First-principles data

In3GaN4 (P-43m) was studied in LDA (remark: doubtful: it includes the strain energy of another functional's geometry), where its GaN–InN mixing energy (F-43m endmembers as reference) equals 24.10 meV/atom.